DFT results

Crystal & Space group & Theory & Result \\
\hline
Mg7Au2In & No. 139 & r²SCAN & mean Bader basin volume (Mg) 8.2 Å³; mean Bader basin volume (Au) 53.0 Å³; mean Bader basin volume (In) 54.1 Å³ \\
CeMgAg & No. 189 & r²SCAN & mean Bader basin volume (Ce) 25.7 Å³; mean Bader basin volume (Mg) 11.3 Å³; mean Bader basin volume (Ag) 39.8 Å³ \\
Sr2Pd9Sn4 & No. 164 & r²SCAN & mean Bader basin volume (Sr) 19.3 Å³; mean Bader basin volume (Pd) 20.7 Å³; mean Bader basin volume (Sn) 20.5 Å³ \\
LaPdSb & No. 216 & r²SCAN+rVV10 & mean Bader basin volume (La) 22.3 Å³; mean Bader basin volume (Pd) 22.5 Å³; mean Bader basin volume (Sb) 33.7 Å³ \\
SrCaRh2Si2 & No. 99 & r²SCAN & mean Bader basin volume (Sr) 23.3 Å³; mean Bader basin volume (Ca) 17.5 Å³; mean Bader basin volume (Rh) 19.8 Å³; mean Bader basin volume (Si) 26.6 Å³ \\
KAg2CuSe2 & No. 12 & r²SCAN & mean Bader basin volume (K) 21.6 Å³; mean Bader basin volume (Ag) 19.1 Å³; mean Bader basin volume (Cu) 15.2 Å³; mean Bader basin volume (Se) 30.6 Å³ \\
RbSrPu2I8 & No. 10 & r²SCAN+U & mean Bader basin volume (Rb) 29.5 Å³; mean Bader basin volume (Sr) 21.3 Å³; mean Bader basin volume (Pu) 25.3 Å³; mean Bader basin volume (I) 57.5 Å³ \\
NbNi9Cu2 & P4/mmm & r²SCAN & mean Bader basin volume (Nb) 11.9 Å³; mean Bader basin volume (Ni) 11.2 Å³; mean Bader basin volume (Cu) 10.7 Å³ \\
Rb4SnGeSe6 & P1 & r²SCAN+rVV10 & mean Bader basin volume (Rb) 29.7 Å³; mean Bader basin volume (Sn) 21.6 Å³; mean Bader basin volume (Ge) 16.1 Å³; mean Bader basin volume (Se) 43.0 Å³ \\
CsBiSeS & No. 160 & r²SCAN+rVV10 & mean Bader basin volume (Cs) 36.7 Å³; mean Bader basin volume (Bi) 23.4 Å³; mean Bader basin volume (Se) 35.5 Å³; mean Bader basin volume (S) 31.6 Å³ \\
Ta7Mo & C2/m & r²SCAN & mean Bader basin volume (Ta) 17.6 Å³; mean Bader basin volume (Mo) 18.5 Å³ \\
Y12Co5Ag & No. 71 & r²SCAN & mean Bader basin volume (Y) 20.7 Å³; mean Bader basin volume (Co) 28.0 Å³; mean Bader basin volume (Ag) 41.8 Å³ \\
LaPd3B & No. 99 & r²SCAN & mean Bader basin volume (La) 19.3 Å³; mean Bader basin volume (Pd) 18.3 Å³; mean Bader basin volume (B) 8.8 Å³ \\
NbMoB & No. 63 & r²SCAN & mean Bader basin volume (Nb) 12.6 Å³; mean Bader basin volume (Mo) 16.5 Å³; mean Bader basin volume (B) 9.5 Å³ \\
ZrTi4Ru5 & No. 123 & r²SCAN & mean Bader basin volume (Zr) 12.6 Å³; mean Bader basin volume (Ti) 9.2 Å³; mean Bader basin volume (Ru) 20.1 Å³ \\
Ti3NbIn2N2 & No. 156 & r²SCAN & mean Bader basin volume (Ti) 10.3 Å³; mean Bader basin volume (Nb) 15.0 Å³; mean Bader basin volume (In) 23.9 Å³; mean Bader basin volume (N) 11.4 Å³ \\